Calculated properties

## amorphous In-Ga oxide (In:Ga = 1:5), Ga atom (bonded to 5 O; to 4 O without the defect; 2.90 Å from the defect) at interstitial H (charge -1; as a hydroxyl; nearest metals Ga at 2.6 Å, In at 2.7 Å, Ga at 2.8 Å, Ga at 2.9 Å and Ga at 3.2 Å)
HSE06 on r²SCAN geometries results
remark: such values missed their lab check; a learned potential made the glass; metals trap two of the electrons, and in HSE06 such forms are almost never as stable as charge +1; includes a lasting rearrangement of the glass
NQCC C_Q for Ga-71: 19.0 MHz

## amorphous In-Ga-Zn oxide (In:Ga:Zn = 1:2:1), Ga atom (bonded to 4 O; 3.28 Å from the defect) at interstitial H (charge -1; as a hydroxyl; nearest metals In at 2.7 Å, In at 2.9 Å, Ga at 3.1 Å, Ga at 3.2 Å and In at 3.2 Å)
r²SCAN results
remark: such values missed their lab check; a learned potential made the glass; metals trap two of the electrons, and in HSE06 such forms are almost never as stable as charge +1; includes a lasting rearrangement of the glass
NQCC C_Q for Ga-71: 5.3 MHz
electric-field-gradient (EFG) asymmetry η: 0.76

## amorphous InGaO_x (In/Ga = 1/2), Ga atom (bonded to 4 O; 3.52 Å from the defect) at an O vacancy (charge 0; the missing O was bonded to 1 In and 2 Ga; nearest metals Ga at 1.2 Å, In at 2.2 Å, Ga at 2.6 Å, Ga at 2.8 Å and Ga at 3.5 Å)
LAK on r²SCAN geometries results
remark: such values missed their lab check; a learned potential made the glass
NQCC C_Q for Ga-71: 27.7 MHz

## amorphous form of Ga2O3, Ga atom (bonded to 5 O; 3.68 Å from the defect) at an O vacancy with one H 2.1 Å away (charge -1; as H on metal; the missing O was bonded to 3 Ga; the metals nearest to the vacant site are Ga at 1.4 Å, Ga at 1.6 Å, Ga at 2.2 Å, Ga at 3.2 Å and Ga at 3.6 Å)
HSE06 on r²SCAN geometries results
remark: such values missed their lab check; a learned potential made the glass; metals trap two of the electrons
NQCC C_Q for Ga-71: 11.7 MHz